Calculated properties

Task: estimate the r²SCAN shifted to the HSE06 gap result for YAl₆Si₁₈O₂N₃₀ (space group No. 1).
Answer: α at 589 nm (direct transitions only) 4.4 per μm